First-principles data

r2SCAN+rVV10 run on Ag2Br3 (C2/m) finished: Ag–Br nearest-neighbor distance = 2.66 Å
r²SCAN run on Cu3KTe2 (C2/m) finished: shortest Cu–Cu distance = 2.46 Å, Cu–Te nearest-neighbor distance = 2.53 Å, K–Te nearest-neighbor distance = 3.54 Å
r2SCAN+U run on MoZrBa2O6 (I4/mmm) finished: Mo–O nearest-neighbor distance = 2.02 Å, Zr–O nearest-neighbor distance = 2.09 Å, Ba–O nearest-neighbor distance = 2.91 Å
r²SCAN run on Ni21Zr8 (P-1) finished: shortest Ni–Ni distance = 2.36 Å, Zr–Ni nearest-neighbor distance = 2.57 Å
r2SCAN+rVV10 run on C6H2CdN2O4 (P21/c) finished: C–H nearest-neighbor distance = 1.08 Å, C–O nearest-neighbor distance = 1.24 Å, C–N nearest-neighbor distance = 1.33 Å, Cd–O nearest-neighbor distance = 2.24 Å
r²SCAN run on RhPd8Ag2 (C2/m) finished: shortest Pd–Pd distance = 2.73 Å, Rh–Pd nearest-neighbor distance = 2.74 Å, Pd–Ag nearest-neighbor distance = 2.79 Å
r²SCAN run on HgNa5S3 (C2/c) finished: Hg–S nearest-neighbor distance = 2.77 Å, Na–S nearest-neighbor distance = 2.79 Å
r²SCAN run on In2Au3Ag6 (C2/m) finished: shortest Ag–Ag distance = 2.86 Å, Au–In nearest-neighbor distance = 2.92 Å
r²SCAN run on HfZrIrPd (F-43m) finished: Hf–Ir nearest-neighbor distance = 2.86 Å, Hf–Pd nearest-neighbor distance = 2.86 Å, Zr–Ir nearest-neighbor distance = 2.86 Å
r²SCAN run on Au4Th3 (R-3) finished: Th–Au nearest-neighbor distance = 3.01 Å
r2SCAN+rVV10 run on YCe2K3S6 (C2/m) finished: Y–S nearest-neighbor distance = 2.78 Å, Ce–S nearest-neighbor distance = 2.86 Å, K–S nearest-neighbor distance = 3.18 Å
r2SCAN+rVV10 run on K2AgPu2S6 (C2/m) finished: Ag–S nearest-neighbor distance = 2.55 Å, Pu–S nearest-neighbor distance = 2.65 Å, K–S nearest-neighbor distance = 3.13 Å
r²SCAN run on CaZr2F11 (Ibam) finished: Zr–F nearest-neighbor distance = 2.01 Å, Ca–F nearest-neighbor distance = 2.35 Å
r²SCAN run on Cu2BaGe (Pmmn) finished: shortest Cu–Cu distance = 2.45 Å, Cu–Ge nearest-neighbor distance = 2.54 Å, Ba–Cu nearest-neighbor distance = 3.13 Å
r2SCAN+rVV10 run on SnRb2Br5Cl (I4mm) finished: Sn–Cl nearest-neighbor distance = 2.46 Å, Sn–Br nearest-neighbor distance = 2.61 Å, Rb–Br nearest-neighbor distance = 3.71 Å
r2SCAN+rVV10 run on C4H14F4N2O2V (P-1) finished: H–O nearest-neighbor distance = 0.97 Å, N–H nearest-neighbor distance = 1.03 Å, H–C nearest-neighbor distance = 1.09 Å, H–F nearest-neighbor distance = 1.57 Å, V–O nearest-neighbor distance = 1.62 Å
r²SCAN run on Al2O3 (alumina) (Cmc21) finished: Al–O nearest-neighbor distance = 1.68 Å
r²SCAN run on Ni3RhPt3 (R-3) finished: Ni–Pt nearest-neighbor distance = 2.57 Å, Ni–Rh nearest-neighbor distance = 2.58 Å
r²SCAN run on In3Cu2PdLa3 (P-62m) finished: Pd–In nearest-neighbor distance = 2.83 Å, Cu–In nearest-neighbor distance = 2.95 Å, La–Cu nearest-neighbor distance = 3.12 Å
r²SCAN run on Zr3Fe8Sn (R3m) finished: shortest Fe–Fe distance = 2.49 Å, Zr–Fe nearest-neighbor distance = 2.90 Å, Fe–Sn nearest-neighbor distance = 2.93 Å
r2SCAN+U run on CuV6O15 (P-1) finished: V–O nearest-neighbor distance = 1.57 Å, Cu–O nearest-neighbor distance = 1.84 Å
r2SCAN+rVV10 run on CuNaCl4 (P21/c) finished: Cu–Cl nearest-neighbor distance = 2.17 Å, Na–Cl nearest-neighbor distance = 2.73 Å
r2SCAN+U run on VNpLiO6 (P-1) finished: V–O nearest-neighbor distance = 1.68 Å, Np–O nearest-neighbor distance = 1.77 Å, Li–O nearest-neighbor distance = 2.05 Å
r²SCAN run on NaMgP (P4/nmm) finished: Mg–P nearest-neighbor distance = 2.62 Å, Na–P nearest-neighbor distance = 2.92 Å